Computed values

We ran PBE0-D3(BJ) on gaseous [AgCl]2 and found that its shortest Ag-Cl distance (centre to ligand) is 2.486 Å, its longest Ag-Cl distance (centre to ligand) is 2.491 Å, its intrinsic atomic orbital charge on the central Ag is 0.64 e, its Bader charge on the central Ag is 0.57 e and its distance between the two central atoms is 2.805 Å.